Simulation summary

Ca₂LaRuO₆ (R3̄, rhombohedral), on the lattice of Ba2LaRuO6 by DFT-r2SCAN → computed energy band gap 1.25 eV
SnSi4C5 (P3m1), +1.5% biaxial strain in the (0001) plane, other dimensions held by GLLB-SC → computed energy band gap 2.00 eV
tetragonal CaSc$_2$Si$_2$ (P4mm) by DFT-HSE06 → computed energy band gap 0.70 eV
SbInSe$_2$Te, isolated sheet, +1% biaxial strain in its plane by DFT-PBEsol → computed energy band gap 0.16 eV